First-principles data

When aqueous Si-O scission with HF as the etching species (Si(OSiH3)(OH)2-OSiH3 cluster for SiO2) (no further explicit waters, etchant at 1 mol/L, associative path) is calculated with r²SCAN-D4/SMD//B3LYP-D4 (remark: this method missed its lab check; the change with temperature is unreliable), the log₁₀(k_TST/s⁻¹) per bond (80 °C, [etchant] = 1 M) is -2.0.
We ran PBE0-D3(BJ)/SMD//B3LYP-D4 on the aqueous oxidation of the Si-C bond of Si(OSiH3)3-CH3 (a cluster model of a low-k organosilicate) by peracetic acid (microsolvated by 3 additional H2O, c(etchant) = 1 mol/L, oxidation in multiple steps) (remark: this method missed its lab check; the change with temperature is unreliable) and found that its log₁₀(k_TST/s⁻¹) per bond (80 °C, [etchant] = 1 M) is -11.4.
We ran PBE0-D3(BJ)/SMD//B3LYP-D4 on the silicon nitride wet-etch step in which water, aided by H3PO4, cleaves the Si-N bond of the model cluster Si(NH2)F2-NHSiH3 in aqueous solution (with 3 extra explicit water molecules and 1 M etchant, via an associative route) (remark: this method missed its lab check; the change with temperature is unreliable; probably overstates the barrier, as another protonated group would leave first; ωB97M-V's Si-N barriers are far below those from measured etch rates) and found that its log₁₀(k_TST/s⁻¹) per bond (80 °C, [etchant] = 1 M) is 4.0 and its log₁₀(k_TST/s⁻¹) per bond (160 °C, [etchant] = 1 M) is 4.7.
We ran ωB97M-V/C-PCM//B3LYP-D4 on the wet-etch step in which aqueous H3PO4 breaks the Si-O bond of the arsenic-doped oxide model Si(OH)3-OAs(OH)2 (with 3 extra explicit water molecules and 1 M etchant, via an associative route) (remark: this method missed its lab check; the change with temperature is unreliable) and found that its log₁₀(k_TST/s⁻¹) per bond (80 °C, [etchant] = 1 M) is 1.5 and its log₁₀(k_TST/s⁻¹) per bond (160 °C, [etchant] = 1 M) is 1.3.
When the aqueous cleavage of the Si-C bond of SiF3-CH3 (a cluster model of a low-k organosilicate) by HF (3 further explicit waters, etchant at 1 mol/L, associative path) is calculated with PBE0-D3(BJ)/SMD//B3LYP-D4 (remark: this method missed its lab check; the change with temperature is unreliable), the log₁₀(k_TST/s⁻¹) per bond (80 °C, [etchant] = 1 M) is -9.1.
When the aqueous oxidation of the Si-Si bond of Si(SiH3)F2-SiH3 (a cluster model of silicon) by HO2⁻ (3 further explicit waters, etchant at 1 mol/L, multistep oxidation) is calculated with r²SCAN-D4/SMD//B3LYP-D4 (remark: this method missed its lab check; the change with temperature is unreliable), the log₁₀(k_TST/s⁻¹) per bond (80 °C, [etchant] = 1 M) is 8.4.
When the aqueous cleavage of the Si-Si bond of SiH2(OH)-SiH2SiH3 (a cluster model of silicon) by water (3 further explicit waters, in pure water, direct path with no adduct) is calculated with PBE0-D3(BJ)/SMD//B3LYP-D4 (remark: this method missed its lab check; the change with temperature is unreliable), the lg(k/s⁻¹) per bond from Eyring theory in pure H2O at 80 °C is -2.0 and the lg(k/s⁻¹) per bond from Eyring theory in pure H2O at 160 °C is -0.7.
We ran ωB97M-V/C-PCM//B3LYP-D4 on OH⁻-induced silicon–oxygen bond cleavage in SiF3–OB(OH)3⁻ (a molecular model of borosilicate glass) in aqueous medium (with 3 extra explicit water molecules and 1 M etchant, via an associative route) (remark: this method missed its lab check; the change with temperature is unreliable; continuum solvation is poor at so high a charge) and found that its log₁₀(k_TST/s⁻¹) per bond (80 °C, [etchant] = 1 M) is 3.6.
We ran ωB97M-V/C-PCM//B3LYP-D4 on the aqueous cleavage of the Si-Cl bond of Si(OSiH3)3-Cl (a cluster model of SiO2 with leftover Cl) by OH⁻ (3 further explicit waters, etchant at 1 mol/L, direct path with no adduct) (remark: this method missed its lab check; the change with temperature is unreliable) and found that its log₁₀(k_TST/s⁻¹) per bond (80 °C, [etchant] = 1 M) is 4.2.
When aqueous Ga-N scission with HF as the etching species (Ga(OH)2(H2O)-NHGa(OH)2(H2O) cluster for GaN) (extra explicit waters: 3, etchant: 1 M, path: new group binds to the metal first) is calculated with r²SCAN-D4/SMD//B3LYP-D4 (remark: this method missed its lab check; the change with temperature is unreliable; the metal has fewer neighbors than in many solids, so may react far more easily than its film; the metal may hold too few waters; ωB97M-V's barriers on metals are below measured ones; forms with a further bridge, which can be much lower, were left out), the log₁₀(k_TST/s⁻¹) per bond (80 °C, [etchant] = 1 M) is 5.3.
When the cleavage of the Si-N bond in Si(NH2)3-NH2 (Si3N4 cluster model) by aqueous F⁻ in the presence of NH4⁺ (1 M pre-complexed etchant, +3 explicit H2O, associative route) is calculated with r²SCAN-D4/SMD//B3LYP-D4 (remark: this method missed its lab check; the change with temperature is unreliable; ωB97M-V's Si-N barriers are far below those from measured etch rates), the log10 of the Eyring rate constant per bond (s⁻¹) at 80 °C and 1 M preassociated etchant is 6.0.
When HF2⁻-mediated Nb–O bond scission in the Nb2O5 model cluster NbO(OH)2-ONbO(OH)2 in water (extra explicit waters: 3, etchant: 1 M, path: new group binds to the metal first) is calculated with LC-ωPBE-D3(BJ)/SMD//B3LYP-D4 (remark: this method missed its lab check; the change with temperature is unreliable; the metal has fewer neighbors than in many solids, so may react far more easily than its film; the metal may hold too few waters; ωB97M-V's barriers on metals are below measured ones; forms with a further bridge, which can be much lower, were left out), the log₁₀(k_TST/s⁻¹) per bond (80 °C, [etchant] = 1 M) is 6.4.
When the aqueous cleavage of the Si-N bond of Si(NH2)(OH)2-NHSiH3 (a cluster model of silicon nitride) by F⁻ (3 further explicit waters, etchant at 1 mol/L, associative path) is calculated with DLPNO-CCSD(T)/CBS//B3LYP-D4 plus ωB97M-V/SMD solvation (remark: this method missed its lab check; the change with temperature is unreliable; ωB97M-V's Si-N barriers are far below those from measured etch rates), the log₁₀(k_TST/s⁻¹) per bond (80 °C, [etchant] = 1 M) is 0.2.
We ran r²SCAN-D4/SMD//B3LYP-D4 on aqueous-phase H2O2 oxidation of the Ge-H bond in the GeH(GeH3)2-H cluster model of Ge (oxidation in a single elementary step, 1 molar etchant, 3 more waters included explicitly) (remark: this method missed its lab check; the change with temperature is unreliable; B3LYP-D4 and ωB97M-V disagree, so the saddle may be misplaced; ωB97M-V's barriers for Ge and SiGe are far above those from measured etch rates) and found that its log₁₀(k_TST/s⁻¹) per bond (80 °C, [etchant] = 1 M) is -1.2.
When Hf-O bond scission by aqueous HF2⁻ in HfF3-OSi(OH)3 (a model cluster for Hf silicate) (extra explicit waters: 3, etchant: 1 M, path: new group binds to the metal first) is calculated with ωB97M-V/C-PCM//B3LYP-D4 (remark: this method missed its lab check; the change with temperature is unreliable; the metal has fewer neighbors than in many solids, so may react far more easily than its film; the metal may hold too few waters; ωB97M-V's barriers on metals are below measured ones; forms with a further bridge, which can be much lower, were left out), the log₁₀(k_TST/s⁻¹) per bond (80 °C, [etchant] = 1 M) is 5.9.
We ran ωB97M-V/C-PCM//B3LYP-D4 on the aqueous oxidation of the Si-H bond of Si(OSiH3)2(SiH3)-H (a cluster model of silicon's native oxide) by HO2⁻ (3 further explicit waters, etchant at 1 mol/L, multistep oxidation) (remark: this method missed its lab check; the change with temperature is unreliable) and found that its log₁₀(k_TST/s⁻¹) per bond (80 °C, [etchant] = 1 M) is 3.8.
We ran LC-ωPBE-D3(BJ)/SMD//B3LYP-D4 on the aqueous cleavage of the Si-N bond of Si(NH2)F2-NHSiH3 (a cluster model of silicon nitride) by OH⁻ (3 further explicit waters, etchant at 1 mol/L, associative path) (remark: this method missed its lab check; the change with temperature is unreliable; ωB97M-V's Si-N barriers are far below those from measured etch rates) and found that its log₁₀(k_TST/s⁻¹) per bond (80 °C, [etchant] = 1 M) is 3.8.
We ran ωB97M-V/C-PCM//B3LYP-D4 on the aqueous cleavage of the Si-C bond of Si(OH)3-C2H5 (a cluster model of a low-k film, as made or after a plasma) by F⁻ (with 3 extra explicit water molecules and 1 M etchant, via an associative route) (remark: this method missed its lab check; the change with temperature is unreliable) and found that its log₁₀(k_TST/s⁻¹) per bond (80 °C, [etchant] = 1 M) is -13.5.
We ran r²SCAN-D4/SMD//B3LYP-D4 on water-induced Si–F bond rupture facilitated by H3PO4 in Si(OSiH3)3–F (a cluster mimicking fluorinated SiO2) under aqueous conditions (with 3 extra explicit water molecules and 1 M etchant, via an associative route) (remark: this method missed its lab check; the change with temperature is unreliable) and found that its log₁₀(k_TST/s⁻¹) per bond (80 °C, [etchant] = 1 M) is 1.7 and its log₁₀(k_TST/s⁻¹) per bond (160 °C, [etchant] = 1 M) is 1.7.
We ran r²SCAN-D4/SMD//B3LYP-D4 on the aqueous cleavage of the Si-O bond of Si(CH3)2-O in the ring Si(CH3)2O(SiH2O)2 (a cluster model of a low-k organosilicate) by F⁻ (with 3 extra explicit water molecules and 1 M etchant, via an associative route) (remark: this method missed its lab check; the change with temperature is unreliable) and found that its log₁₀(k_TST/s⁻¹) per bond (80 °C, [etchant] = 1 M) is 1.9.
When the Si–F cleavage reaction of Si(OH)3-F with OH⁻ in water (with 3 extra explicit water molecules and 1 M etchant, via an associative route) is calculated with DLPNO-CCSD(T)/CBS//B3LYP-D4 plus ωB97M-V/SMD solvation (remark: this method missed its lab check; the change with temperature is unreliable), the log₁₀(k_TST/s⁻¹) per bond (80 °C, [etchant] = 1 M) is 4.8.
We ran r²SCAN-D4/SMD//B3LYP-D4 on the reaction SiH2(OH)-SiH(SiH3)2 + H2O (Si-Si cleavage, aqueous, Si cluster model) (direct mechanism in pure water, no adduct, 3 extra explicit H2O) (remark: this method missed its lab check; the change with temperature is unreliable) and found that its lg(k/s⁻¹) per bond from Eyring theory in pure H2O at 80 °C is 0.1 and its lg(k/s⁻¹) per bond from Eyring theory in pure H2O at 160 °C is 0.9.
When Si–N bond cleavage in Si(NH2)3-N(SiH3)2 (a silicon nitride cluster model) by OH⁻ with N(CH3)4⁺ in aqueous solution (1 M pre-complexed etchant, +3 explicit H2O, associative route) is calculated with PBE0-D3(BJ)/SMD//B3LYP-D4 (remark: this method missed its lab check; the change with temperature is unreliable; ωB97M-V's Si-N barriers are far below those from measured etch rates), the log10 of the Eyring rate constant per bond (s⁻¹) at 80 °C and 1 M preassociated etchant is 3.0.
We ran PBE0-D3(BJ)/SMD//B3LYP-D4 on the aqueous cleavage of the Si-O bond of Si(CH2NH2)(OH)2-OSiH3 (a cluster model of a low-k film or a silane's monolayer) by F⁻ (with 3 extra explicit water molecules and 1 M etchant, via an associative route) (remark: this method missed its lab check; the change with temperature is unreliable) and found that its log₁₀(k_TST/s⁻¹) per bond (80 °C, [etchant] = 1 M) is 5.5.
When HF-mediated Si–N bond breaking with H3O⁺ participation in the Si(NH2)(OH)2-N(SiH3)2 cluster model of SiN_x in aqueous media (1 M pre-complexed etchant, +3 explicit H2O, associative route) is calculated with LC-ωPBE-D3(BJ)/SMD//B3LYP-D4 (remark: this method missed its lab check; the change with temperature is unreliable; probably overstates the barrier, as another protonated group would leave first; ωB97M-V's Si-N barriers are far below those from measured etch rates), the log10 of the Eyring rate constant per bond (s⁻¹) at 80 °C and 1 M preassociated etchant is 9.5.
We ran r²SCAN-D4/SMD//B3LYP-D4 on the aqueous cleavage of the Zn-O bond of Zn(OH)(H2O)2-OSn(OH)3 (a cluster model of an oxide of In, Ga, Zn or Sn, such as IGZO or ITO) by HF with H3O⁺ (reactants plus 3 explicit H2O, preformed etchant complex conc. 1 M, incoming group attaches to the metal first) (remark: this method missed its lab check; the change with temperature is unreliable; the metal has fewer neighbors than in many solids, so may react far more easily than its film; the metal may hold too few waters; ωB97M-V's barriers on metals are below measured ones; forms with a further bridge, which can be much lower, were left out) and found that its log10 of the Eyring rate constant per bond (s⁻¹) at 80 °C and 1 M preassociated etchant is 9.4.
When the oxidation of the Ge-Si bond in the SiGe cluster model GeH(GeH3)2-SiH3 by aqueous peracetic acid (oxidation in a single elementary step, 1 molar etchant, 3 more waters included explicitly) is calculated with ωB97M-V/C-PCM//B3LYP-D4 (remark: this method missed its lab check; the change with temperature is unreliable; ωB97M-V's barriers for Ge and SiGe are far above those from measured etch rates), the log₁₀(k_TST/s⁻¹) per bond (80 °C, [etchant] = 1 M) is -6.9.
When the wet-etch step in which F⁻(aq) cleaves the Si-Si bond of SiH2(OH)-Si(GeH3)3 (cluster model of SiGe) (with 3 extra explicit water molecules and 1 M etchant, via an associative route) is calculated with LC-ωPBE-D3(BJ)/SMD//B3LYP-D4 (remark: this method missed its lab check; the change with temperature is unreliable), the log₁₀(k_TST/s⁻¹) per bond (80 °C, [etchant] = 1 M) is 2.4.
When the Si-C bond-breaking step in wet etching of low-k OSG (modeled by the SiF3-CH3 cluster) by aqueous F⁻ (with 3 extra explicit water molecules and 1 M etchant, via an associative route) is calculated with ωB97M-V/C-PCM//B3LYP-D4 (remark: this method missed its lab check; the change with temperature is unreliable), the log₁₀(k_TST/s⁻¹) per bond (80 °C, [etchant] = 1 M) is -6.1.
When the aqueous cleavage of the In-O bond of In(OH)2(H2O)-OSn(OH)3 (a cluster model of an oxide of In, Ga, Zn or Sn, such as IGZO or ITO) by HCl (reactants plus 3 explicit H2O, preformed etchant complex conc. 1 M, incoming group attaches to the metal first) is calculated with ωB97M-V/C-PCM//B3LYP-D4 (remark: this method missed its lab check; the change with temperature is unreliable; the metal has fewer neighbors than in many solids, so may react far more easily than its film; the metal may hold too few waters; ωB97M-V's barriers on metals are below measured ones; forms with a further bridge, which can be much lower, were left out), the log10 of the Eyring rate constant per bond (s⁻¹) at 80 °C and 1 M preassociated etchant is 3.3.
We ran LC-ωPBE-D3(BJ)/SMD//B3LYP-D4 on HF2⁻-mediated Ge–Si bond scission in the SiGe model cluster Ge(SiH3)(OH)2-SiH3 in water (4 extra explicit H2O, [etchant] = 1 M, direct route, no adduct) (remark: this method missed its lab check; the change with temperature is unreliable; ωB97M-V's barriers for Ge and SiGe are far above those from measured etch rates) and found that its log₁₀(k_TST/s⁻¹) per bond (80 °C, [etchant] = 1 M) is -10.6.
When the reaction SiF3-Si(SiH3)3 + H2O (Si-Si cleavage, aqueous, Si cluster model) (3 additional explicit water molecules, pure water, associative mechanism) is calculated with LC-ωPBE-D3(BJ)/SMD//B3LYP-D4 (remark: this method missed its lab check; the change with temperature is unreliable), the lg(k/s⁻¹) per bond from Eyring theory in pure H2O at 80 °C is -1.1 and the lg(k/s⁻¹) per bond from Eyring theory in pure H2O at 160 °C is -0.2.